{"compound": "trigonal indium aluminum nitride (InAlN₂)", "space_group": "P3m1", "method": "DFT (PBEsol)", "remark": "doubtful", "static dielectric constant": 11.8}
{"compound": "cubic lanthanum yttrium selenide (La₆YSe₈)", "space_group": "Fm3̄m", "method": "PBEsol+U+SOC", "calculated band gap [eV]": 0.00}
{"compound": "cubic lithium titanium iridium silicide (LiTiIrSi)", "space_group": "F4̄3m", "method": "MACE-MPA-0 (machine-learned potential)", "remark": "without LO-TO splitting", "highest zone-center phonon frequency [cm⁻¹]": 471}
{"compound": "trigonal intermetallic TaNbW₂Co₈", "space_group": "P3m1", "method": "PET-OMat-S (machine-learned potential)", "bulk modulus [GPa]": 222}
{"compound": "inverse spinel Mg2TiO4", "space_group": "Imma", "system": "-1.5% biaxial strain in the (010) plane", "method": "DFT (PBEsol)", "lattice constant a [Å]": 5.841, "lattice constant b [Å]": 6.016, "lattice constant c [Å]": 8.346, "density [g/cm³]": 3.635, "mean distance to the nearest neighbour [Å]": 1.955, "shortest distance from Mg to its first shell of neighbours [Å]": 1.950, "measured": "unstrained Mg2TiO4 (spinel, Fd-3m): density 3.53 g/cm³ (X-ray density)"}
{"compound": "monoclinic Ag₂HgSnSe₃Te", "space_group": "Cm", "method": "DFT-LDA", "volume [Å³ per atom]": 28.0}
{"compound": "In3Te4", "space_group": "R-3m", "system": "+6.75% shear strain between [11-20] and [0001]", "method": "DFT (r2SCAN)", "density of states within about 0.2 eV of the Fermi level [states/eV per atom]": 0.194}
{"compound": "tetragonal magnesium indium aluminum telluride (MgInAlTe₄)", "space_group": "I4̄", "method": "hybrid DFT (HSE06)", "formation energy [eV per atom]": -0.67}
{"compound": "orthorhombic titanium molybdenum arsenide (TiMoAs₂)", "space_group": "Pmc2₁", "system": "under uniaxial strain of -2% in the [001] direction", "method": "PET-OMat-S (machine-learned potential)", "energy relative to the unstrained cell [meV/atom]": 3.519, "uniaxial stress, positive in tension [GPa]": -3.406}
{"compound": "monoclinic In₅GaN₅As", "space_group": "Cm", "system": "+2% biaxial (001) strain at constant perpendicular cell length", "method": "PET-MAD-S 1.6 (machine-learned potential)", "energy relative to the unstrained cell [meV/atom]": 10.45, "mean in-plane stress, positive in tension [GPa]": 4.857}
{"compound": "tetragonal tantalum germanide (TaGe₂)", "space_group": "I4/mmm", "method": "HISS", "density of states within about 0.2 eV of the Fermi level [states/eV per atom]": 0.208, "mean Fermi velocity [10⁵ m/s]": 10.40, "shear modulus (Hill average) [GPa]": 152.5, "Young's modulus (Hill average) [GPa]": 355.1, "energy relative to the P6222 structure [meV/atom]": 67.60, "Poisson's ratio (Hill average)": 0.164}
{"compound": "tetragonal Sr₂CuNiO₃Se", "space_group": "P4/nmm", "method": "MACE-MPA-0 (machine-learned potential)", "shear modulus (Hill average) [GPa]": 31.51, "Young's modulus (Hill average) [GPa]": 81.04, "elastic constant C11 [GPa]": 116.1, "elastic constant C12 [GPa]": 62.57, "elastic constant C13 [GPa]": 28.69, "elastic constant C33 [GPa]": 104.2}
{"compound": "monoclinic manganese tungsten oxide (Mn₃WO₈)", "space_group": "P2", "method": "DFT (r2SCAN)", "remark": "not the ground state", "formation energy [eV per atom]": -2.13}
{"compound": "tetragonal calcium hafnium selenide (Ca₂HfSe₄)", "space_group": "I4/mmm", "method": "hybrid DFT (HSE06)", "density [g/cm³]": 4.895, "mean distance to the nearest neighbour [Å]": 2.638, "lattice constant a [Å]": 5.107, "lattice constant c [Å]": 14.95, "mean distance from the Ca site to its 9 nearest neighbours [Å]": 3.394}
{"compound": "RhCu", "space_group": "P3m1", "system": "at 2 GPa", "method": "r²SCAN+rVV10", "density of states within about 0.2 eV of the Fermi level [states/eV per atom]": 1.005, "mean Fermi velocity [10⁵ m/s]": 3.522}
{"compound": "orthorhombic tantalum niobium boride (Ta₂NbB₄)", "space_group": "Immm", "method": "PET-OMat-S (machine-learned potential)", "volume [Å³ per atom]": 10.5}